Computed values

the gas-phase dissociative electron attachment e⁻ + SnMe(CF3) → Sn(CF3)⁻ + CH3; ωB97M-V//ωB97X-D3(BJ) (remark: not checked against measurements); thermochemical reaction threshold ΔE(0 K): 0.80 eV
the gas-phase dissociative ionization e⁻ + Rh(Me-amd)(cod) → Rh(cod)⁺ + Me-amd + 2 e⁻, Me-amd: N,N'-dimethylacetamidinato, cod: 1,5-cyclooctadiene; r²SCAN-D4//ωB97X-D3(BJ) (remark: not checked against measurements); thermochemical reaction threshold ΔE(0 K): 9.72 eV
gas-phase DEA reaction O2CH + e⁻ → CO2 + H⁻, parent molecule: the neutral radical of the formato ligand; CCSD(T)//ωB97X-D3(BJ) (remark: not checked against measurements); thermochemical reaction threshold ΔE(0 K): -1.35 eV
gas-phase dissociative electron attachment e⁻ + SiCl2(OEt) → SiCl2 + OEt⁻; CCSD(T)//ωB97X-D3(BJ) (remark: not checked against measurements); thermochemical reaction threshold ΔE(0 K): 1.41 eV
gas-phase dissociative electron attachment e⁻ + Ta(NtBu)(NEt2)2 → Ta(NEt2)2⁻ + NtBu; B2GP-PLYP-D3(BJ)//ωB97X-D3(BJ) (remark: not checked against measurements; a ground state's spin is unsure; spin-contaminated); thermochemical reaction threshold ΔE(0 K): 6.29 eV
reaction TaClBr(g) + e⁻ → TaCl⁻(g) + Br(g); CCSD(T)//ωB97X-D3(BJ) (remark: not checked against measurements; includes a large, rough spin-orbit shift; a ground state's spin is unsure); thermochemical reaction threshold ΔE(0 K): 3.18 eV
gas-phase dissociative electron attachment e⁻ + InCl3(NCMe) → InCl3⁻ + MeCN, NCMe: acetonitrile; PBE0-D3(BJ)//ωB97X-D3(BJ) (remark: not checked against measurements); thermochemical reaction threshold ΔE(0 K): -1.53 eV
the gas-phase dissociative ionization e⁻ + SbEtCl2 → SbCl2 + C2H5⁺ + 2 e⁻; PBE0-D3(BJ)//ωB97X-D3(BJ) (remark: not checked against measurements); thermochemical reaction threshold ΔE(0 K): 10.50 eV
gas-phase dissociative ionization e⁻ + ZnMe2(PH3) → ZnMe(PH3)⁺ + CH3 + 2 e⁻; PBE0-D3(BJ)//ωB97X-D3(BJ) (remark: not checked against measurements); thermochemical reaction threshold ΔE(0 K): 8.33 eV
gas-phase DEA channel GeH2(thf) + e⁻ → H⁻ + GeH(thf), thf: tetrahydrofuran; r²SCAN-D4//ωB97X-D3(BJ) (remark: not checked against measurements); thermochemical reaction threshold ΔE(0 K): 2.26 eV
gas-phase reaction e + SiHClI2 → SiHClI + I⁺ + 2e; CCSD(T)//ωB97X-D3(BJ) (remark: not checked against measurements); thermochemical reaction threshold ΔE(0 K): 13.26 eV
gas-phase dissociative ionization e⁻ + Ga(allyl)Me → Ga(allyl) + CH3⁺ + 2 e⁻; ωB97M-V//ωB97X-D3(BJ) (remark: not checked against measurements); thermochemical reaction threshold ΔE(0 K): 10.89 eV
the gas-phase dissociative electron attachment e⁻ + RuHF → RuF + H⁻; r²SCAN-D4//ωB97X-D3(BJ) (remark: not checked against measurements; a ground state's spin is unsure); thermochemical reaction threshold ΔE(0 K): 2.18 eV
fragmentation of a free ReH molecule into atomic rhenium and the H⁻ anion upon electron capture; PBE0-D3(BJ)//ωB97X-D3(BJ) (remark: not checked against measurements); thermochemical reaction threshold ΔE(0 K): 1.59 eV
the gas-phase dissociative ionization e⁻ + InF3(CO) → InF2(CO)⁺ + F + 2 e⁻; r²SCAN-D4//ωB97X-D3(BJ) (remark: not checked against measurements); thermochemical reaction threshold ΔE(0 K): 12.82 eV
the gas-phase dissociative electron attachment e⁻ + In(NMe2)2 → In(NMe2) + NMe2⁻; r²SCAN-D4//ωB97X-D3(BJ) (remark: not checked against measurements); thermochemical reaction threshold ΔE(0 K): 0.26 eV